## unsupported (001) nanosheet comprising 6 cationic layers of t-HfO$_{2}$ (P42/nmc), indices referred to a 3.6 × 3.6 × 5.2 Å cell, 1 O adsorbed as peroxide per 25 Å² surface cell on each side
r2SCAN on r2SCAN+rVV10 geometries results
remark: not checked against measurements; the bare film is only metastable; it may have no barrier to the lower form; only metastable
E$_{ads}$ per O bound as peroxide (vs. bare film + O$_{2}$, negative if favorable): 0.093 eV